Simulation summary

## rubidium tribromide (space group P2/m)
r2SCAN+rVV10 results
formation energy per atom: -1.00 eV atom⁻¹
experiment: RbBr3 (Pnma): formation enthalpy = -100 kcal/mol (298 K)

## ThRu2Si2 (thorium ruthenium silicide) (space group I4/mmm)
PBEsol results
formation energy per atom: -0.96 eV atom⁻¹

## LiSrSb (lithium strontium antimonide) (space group P6_3/mmc)
r2SCAN+rVV10 results
formation energy per atom: -1.13 eV atom⁻¹

## intermetallic Y2PdPt (space group Fm-3m)
r2SCAN results
formation energy per atom: -1.10 eV atom⁻¹